Computed values

* orthorhombic Mg$_2$Cd$_4$ZnHgTe$_8$ in Imm2: DFT-PBE unit-cell edge length a 9.249 angstrom, unit-cell edge length b 9.255 angstrom, cell length c 13.07 angstrom